K2CuV2O8 [P2_1] / r2SCANh (remark: the magnetic order is undecided) / net magnetic moment μ 0.08 Bohr magnetons per atom